| compound | symmetry | case | theory | result |
|---|---|---|---|---|
| trigonal aluminum vanadate | P3$_{1}$21 | - | r²SCAN | electron self-trapping energy 0.81 eV; self-trapped electron level depth 1.78 eV; self-trapping energy of a metal- or metalloid-centered electron polaron 0.81 eV |
| Na2Bi2Ti3O10 | Pc | - | r²SCAN+rVV10 | density 6.12 g/cm³; E$_{hull}$ (compound itself excluded from the hull) 8 meV/atom; atomisation energy per atom 5.54 eV atom⁻¹ |
| Li2Mg2O3 | R-3m | (0001) surface | r²SCAN | ionization energy 3.52 eV |
| Ta3W2In | P4/nmm | - | r²SCAN | density 15.58 g/cm³; E$_{hull}$ (compound itself excluded from the hull) 78 meV/atom; atomisation energy per atom 7.03 eV atom⁻¹; total DOS at the Fermi energy 0.67 per eV per atom |
| orthorhombic Co$_{2}$Fe$_{3}$Mn$_{3}$Zr$_{4}$ | Amm2 | (113) facet | r²SCAN | surface energy per unit area 2.29 J/m² |
| orthorhombic AlPtTa | Cmcm | - | r²SCAN | atomic volume 15.5 Å^3/atom |
| rhombohedral NO$_{2}$Ti$_{2}$ | R-3m | - | r²SCAN | atomic volume 11.2 Å^3/atom |
| monoclinic Mo$_{2}$O$_{14}$Ta$_{2}$W | C2/m | - | G0W0@r²SCAN | theoretical G0W0 band gap 3.56 eV |